[AM05] Ru2 Ta1 Ti1 (space group Pmma, #51), +1.5% biaxial strain in the (010) plane: density of electronic states g(E) within roughly 0.2 eV on either side of the Fermi level = 0.646 states/eV per atom
[mBEEF] RaAg2SiS4 (space group I222) (remark: doubtful: it includes the strain energy of another functional's geometry): formation enthalpy = -1.0 eV/atom
[r2SCAN] As2 Ca1 Ce1 Pd2 (space group Pmma, #51), -2.4% uniaxial strain along [001]: calculated bandgap energy = 0.0 eV
[revTPSS] Ge4SiC5 (space group Cm), +1.5% uniaxial strain along [010], other dimensions held: calculated bandgap energy = 0.0 eV
[r2SCAN] B2 O4 Sr1 (space group Cccm, #66): harmonic mean of the directional hole effective masses = 2.232 mₑ, median of the optical transition energies = 14.37 eV
[LDA] Au2 Ga1 Zn1 (space group P63/mmc, #194) (remark: doubtful: it includes the strain energy of another functional's geometry): formation enthalpy = -0.2 eV/atom
[optB88-vdW] Hf1 Rh1 (space group P4/mmm, #123), on the lattice of TaRh: calculated bandgap energy = 0.0 eV [observed: unstrained Hf1 Rh1 (phase not stated): band gap 0 eV (a metal, no gap)]
[HSE06] Mo1 Nb2 O6 Ti1 (space group R3, #146), on the lattice of TiV2MoO6: total magnetic moment per atom = 0.2 μ_B/atom